Computed values

With HSE06, we obtain for the (001) surface of Ca8Y [I4/mmm] (10.9 Å film) a workfunction of 2.8 eV.
Calculations on Si_{P} in triclinic LiMnPO5 [P-1, triclinic] (1 in 4) with HSE12 yield a computed largest gap near E_F of 3.130 eV, a computed occupied-unoccupied gap of 3.130 eV, a net spin magnetic moment per cell of 1 μB and a largest atomic spin magnetic moment of 2.639 μB.
With PBEsol, we obtain for a neutral K vacancy in KH [Fm-3m] (32-atom cell, K-rich) a ΔE_f of 3.1 eV.
With HSE06, we obtain for neutral Y_{Co} in tetragonal YTaCo4B4 (yttrium tantalum cobalt boride) [P4/mmm, tetragonal] (40-atom cell, from the pure elements) (remark: doubtful: it includes the strain energy of another functional's geometry) a ΔE_f of 5.2 eV.
With r2SCAN, we obtain for monoclinic intermetallic Ti2CdAu [P2_1/m, monoclinic] a near-Fermi-level density of states (DOS, window half-width ≈ 0.4 eV) of 0.685 states/eV per atom.
With r2SCAN+rVV10+SOC, we obtain for the (010) surface of Sc3GaN4 [C2/m] (4.7 Å film) (remark: doubtful: it includes the strain energy of another functional's geometry) a surface energy of 3.1 J/m^2.
Calculations on In_{Sn} in rhombohedral Ca4Sn3GeN8 [R-3m, rhombohedral] (1 in 6) with r2SCAN yield a substitution energy of 1.3 eV.
With GAM, we obtain for a (010)-oriented slab of intermetallic ScHfAu4 (about 9 Å thick ({100} on the underlying tetragonal axes)) a workfunction of 4.0 eV.